First-principles data

Li5RhO4 in C2/m
functional: TM
remark: doubtful: it includes the strain energy of another functional's geometry
formation energy: -1.60 eV/atom

Co2PdGeSi2 in P4/mmm, at 12 GPa
functional: PBEsol+SOC
magnetic moment: 0.16 μB/atom